First-principles data

A lead-for-silicon substitution (4-fold site) in tetragonal La2Au4GaSi3 (P-4m2, tetragonal) (substituted fraction x = 1/12) was studied in WC (remark: doubtful: it includes the strain energy of another functional's geometry), where its substitutional energy equals 0.8 eV.
A palladium-for-platinum substitution (next to 6 Te) in rhombohedral Pt2Te3 (R-3m, rhombohedral) (substituted fraction x = 1/16) was studied in DFT (LDA) (remark: doubtful: it includes the strain energy of another functional's geometry), where its substitutional energy equals 0.2 eV.